| Compound | Space group | Functional | Remark | Heat of formation [eV per atom] |
|---|---|---|---|---|
| monoclinic BeCd3SeTe3 | No. 8 | PET-OMAD-S (machine-learned potential) | - | -0.38 |
| tetragonal Hf2CO | No. 129 | DFT (LDA) | - | -1.92 |
| CdHg2S2Se | R3m | DFT (r2SCAN) | - | -0.41 |
| cubic KCdIrH6 | No. 216 | revTPSS | - | -0.03 |
| hexagonal Hf2Zr3VN6 | No. 189 | SevenNet-l3i5 (machine-learned potential) | - | -1.52 |
| Na2ZnSnS4 | I-42m | PBEsol+D3(BJ) | - | -0.95 |
| RuSF | P3m1 | optB86b-vdW | - | -0.90 |
| tetragonal VMnRu2 | No. 123 | DFT (PBEsol) | - | -0.12 |
| orthorhombic Hf2TaN3 | No. 71 | hybrid DFT (HSE06) | - | -1.49 |
| Mg2Cd2HgSe5 | Imm2 | DFT (LDA) | doubtful: it includes the strain energy of another functional's geometry | -0.72 |
| hexagonal Hf4AlC2As | No. 187 | DFT (r2SCAN) | - | -0.95 |
| monoclinic Cd2OS | No. 8 | DFT (r2SCAN) | - | -0.96 |
| orthorhombic TiRu2PtAl2 | No. 65 | optPBE-vdW | - | -0.87 |
| orthorhombic Ru5Ga | No. 65 | DFT (PBEsol) | - | 0.06 |
| Pb2BiNbO6 | P4/mmm | r2SCAN+rVV10 | - | -1.63 |
| monoclinic Na2HOCl | No. 11 | r2SCAN+D3(BJ)-ATM | - | -1.74 |